| Formula | Symmetry | System | experimental value | Theory | Remark | Result |
|---|---|---|---|---|---|---|
| orthorhombic perovskite barium hafnium sulfide | - | (121) surface plane | - | r2SCAN+rVV10 | - | surface energy per unit area 0.84 J/m^2 |
| Y<sub>6</sub>WO<sub>12</sub> | R-3 | - | Y6WO12 (Fm-3m): density = 6000 kg/m³ | r2SCAN+rVV10 | - | crystallographic density D<sub>x</sub> 5.93 g/cm3; E<sub>compound</sub> − E<sub>competing</sub> phases -10 meV per atom; E<sub>coh</sub> 7.28 eV atom⁻¹ |
| manganese titanate (MnTiO<sub>3</sub>) | R3c | - | - | r2SCAN+U | without scattering by spins | BTE-calculated LTC along the a axis at 300 K using r2SCAN+U 7.61 W m-1 K-1; lattice thermal conductivity along the b axis at 300 K (BTE, r2SCAN+U) 7.61 W m-1 K-1; c-axis lattice thermal conductivity at 300 K from the Boltzmann transport equation with r2SCAN+U 7.41 W m-1 K-1; maximum directional κ<sub>L</sub> at 300 K from the r2SCAN+U phonon Boltzmann transport equation 7.61 W m-1 K-1; average κ<sub>L</sub> at 300 K without isotope scattering (r2SCAN+U, phonon BTE) 7.55 W m-1 K-1 |
| Ti<sub>2</sub>NbBi | P4<sub>2</sub>/mmc | - | - | r2SCAN+rVV10 | - | ratio of the second-largest to the largest principal plasma energy 1; planar-surface α<sub>s</sub> 42 %; visible light transmittance of a film 10 nm thick 21 %; plasmonic figure of merit −ε′/ε″ at 633 nm 0.03; reflectance R at λ = 633 nm 58 %; polarization-dependent reflectance difference (633 nm) 5 points |
| CaMo2O4 | Fd-3m | - | - | Boltzmann equation in r2SCAN+U+rVV10 | without scattering by spins | lattice thermal conductivity along the least conductive direction at 300 K (BTE, r2SCAN+U) 11.57 W m-1 K-1; lattice thermal conductivity anisotropy κ<sub>max</sub>/κ<sub>min</sub> at 300 K (r2SCAN+U, BTE) 1.00; r2SCAN+U BTE lattice thermal conductivity κ<sub>lat</sub> at 300 K, averaged over x, y and z 11.57 W m-1 K-1; average lattice thermal conductivity at 300 K for a grain size of 20 nm (r2SCAN+U+rVV10) 4.38 W m-1 K-1 |
| Pd<sub>2</sub>Te | Cmc2<sub>1</sub> | (130) surface plane | - | r²SCAN | - | work function 4.78 eV |
| SrTi(PO<sub>4</sub>)<sub>2</sub> | C2/c | - | - | Boltzmann equation in r2SCAN | - | wave-like tunneling fraction of the lattice thermal conductivity at 300 K from the Boltzmann transport equation with r2SCAN 16.09 %; lattice thermal conductivity anisotropy ratio κ<sub>max</sub>/κ<sub>min</sub> at 300 K (BTE, r2SCAN) 1.85; lowest directional κ<sub>L</sub> at 300 K (r2SCAN, phonon BTE) 1.85 W m-1 K-1; average relative linewidth ⟨Γ/ω⟩ at 300 K from the r2SCAN phonon Boltzmann equation 2.49 %; isotropic average of the lattice thermal conductivity tensor at 300 K (Boltzmann transport, r2SCAN meta-GGA) 2.61 W m-1 K-1; r²SCAN κ<sub>l</sub>,avg at T = 300 K and grain size d = 20 nm 1.68 W m-1 K-1 |
| ScAg3 | Pmmn | (010) surface | - | r²SCAN | - | surface energy per unit area 1.24 J/m^2 |
| Hg<sub>2</sub>CdTe<sub>3</sub> | Cc | - | - | r2SCAN+rVV10 | without scattering by electrons | BTE-calculated LTC along the a axis at 300 K using r2SCAN 0.54 W m-1 K-1; κ<sub>lat</sub>,b (300 K, BTE, r2SCAN) 0.47 W m-1 K-1; κ<sub>L</sub>,c(300 K) from DFT (r2SCAN) + phonon BTE 0.56 W m-1 K-1; r2SCAN-BTE orientationally averaged lattice thermal conductivity at 300 K in the isotopically pure limit 0.53 W m-1 K-1; κ<sub>L</sub> along the highest-κ direction at 300 K (r2SCAN, BTE) 0.57 W m-1 K-1 |
| BaW<sub>2</sub>O<sub>6</sub> | C2/m | - | - | HSE06, of the electrons alone, at long wavelengths | - | Δn 0.567; refraction index 2.074 |
| Be4Te3Se | P-4m2 | - | - | r2SCAN+rVV10 | - | volume per atom 21.0 Å³/atom |
| Mg3ZnGa3 | C2/m | - | - | GGA-PBEsol | - | volume per atom 18.8 Å³/atom |